Relaxed structures from a DFT study of the gas-phase protolysis Cu(dmap)2 + HN(CH3)2 → Cu(N(CH3)2)(dmap) + Hdmap; Hdmap: 1-dimethylamino-2-propanol, dmap: 1-dimethylamino-2-propoxide

They can include metastable forms and fragments. Learned potentials proposed many of the starting structures.

A free molecule (7 C, 1 Cu, 18 H, 2 N and 1 O atoms, doublet), relaxed in ωB97X-D3(BJ):
29
pbc="F F F"
Cu 0.709 0.326 0.677
C 0.558 2.744 -2.557
H 0.1 2.634 -3.555
H -0.049 3.442 -1.959
H 1.559 3.185 -2.678
C 0.678 1.404 -1.831
H 1.283 0.731 -2.485
O 1.277 1.56 -0.587
C -0.711 0.767 -1.665
H -1.16 0.454 -2.628
H -1.376 1.511 -1.199
N -0.63 -0.382 -0.737
C -1.936 -0.735 -0.177
H -2.641 -1.059 -0.967
H -2.362 0.135 0.342
H -1.815 -1.551 0.55
C -0.006 -1.552 -1.367
H 0.101 -2.354 -0.622
H -0.618 -1.925 -2.21
H 0.99 -1.285 -1.742
C -0.107 -0.054 3.396
H 0.441 0.075 4.35
H -0.88 -0.833 3.572
H -0.619 0.895 3.174
N 0.789 -0.419 2.322
C 1.464 -1.669 2.587
H 0.747 -2.503 2.74
H 2.082 -1.605 3.504
H 2.132 -1.936 1.754

The reactants' complex (12 C, 1 Cu, 31 H, 3 N and 2 O atoms, doublet), relaxed in ωB97X-D3(BJ):
49
pbc="F F F"
Cu -0.011 -0.027 0.118
C 1.682 -3.791 0.121
H 2.646 -4.16 -0.267
H 0.884 -4.464 -0.228
H 1.703 -3.835 1.223
C 1.387 -2.363 -0.336
H 1.402 -2.369 -1.454
O 0.16 -1.927 0.148
C 2.497 -1.409 0.134
H 3.479 -1.64 -0.327
H 2.601 -1.52 1.224
N 2.103 -0.016 -0.133
C 2.318 0.363 -1.532
H 1.875 1.355 -1.699
H 1.832 -0.362 -2.197
H 3.397 0.396 -1.777
C 2.762 0.952 0.745
H 3.849 1.009 0.541
H 2.295 1.934 0.589
H 2.617 0.656 1.792
C -1.413 3.724 -0.844
H -1.99 3.796 0.093
H -0.539 4.386 -0.752
H -2.04 4.084 -1.677
C -0.946 2.283 -1.057
H -0.393 2.261 -2.029
O -0.137 1.864 -0.009
C -2.158 1.347 -1.198
H -2.765 1.575 -2.097
H -2.797 1.486 -0.314
N -1.709 -0.055 -1.204
C -2.73 -0.996 -0.748
H -3.583 -1.049 -1.452
H -2.268 -1.988 -0.644
H -3.109 -0.682 0.234
C -1.197 -0.472 -2.51
H -2.007 -0.519 -3.265
H -0.438 0.238 -2.86
H -0.736 -1.465 -2.409
C 0.205 -0.367 3.142
H 0.789 0.564 3.191
H -0.159 -0.595 4.162
H 0.858 -1.184 2.804
N -0.88 -0.199 2.18
H -1.348 -1.091 2.059
C -1.814 0.853 2.568
H -2.173 0.744 3.609
H -2.683 0.847 1.896
H -1.317 1.827 2.449
